- amorphous phase of InGaZnO$_{4}$ (270 K/ps quench), O atom (bonded to 2 In, 1 Ga and 1 Zn; 2.97 Å from the defect) at an O vacancy holding one H (charge +1; as H on metal; the missing O was bonded to 2 In and 2 Zn; nearest metals Zn at 2.0 Å, Zn at 2.0 Å, In at 2.1 Å, Zn at 3.2 Å and Ga at 3.3 Å): r2SCAN (remark: such values missed their lab check; a learned potential made the glass; includes a lasting rearrangement of the glass) quadrupole coupling C_Q of ¹⁷O 3.11 MHz, field-gradient asymmetry η 0.47